First-principles data

Formula & Space group & Case & Theory & Remark & Isotropic part of the ³⁵Cl hyperfine interaction [MHz] & ³⁵Cl dipolar hyperfine constant T (A∥ = a_iso + 2T) [MHz] \\
\hline
monoclinic zirconium dioxide & P21/c & (Ta_Zr + Cl_O) complex, charge +1, spin 1/2, on the O site with 3 Zr at a mean 2.09 Å, about C1 symmetry, nucleus: Cl with 1 Ta at 2.37 Å, 2 Zr at 2.45 to 2.61 Å and 3 O at 2.63 to 2.71 Å, part of the defect, 2.37 Å from the atom with the most spin & HSE & the isotropic part lacks core polarization; in a test radical the isotropic part was over 25% off the all-electron value & -5.99 & 1.45 \\
alpha-Al2O3 & R-3c & Cl on O's site next to Ge on Al's site, charge +1, spin 1/2, about C1 symmetry, nucleus: Cl with 3 Al at 2.12 to 2.25 Å and 1 Ge at 2.38 Å, part of the defect, 2.38 Å from the atom with the most spin & DD-PBE0 on HSE06 geometries & this charge is never the stable one; the isotropic part lacks core polarization & 40.4 & 10.3 \\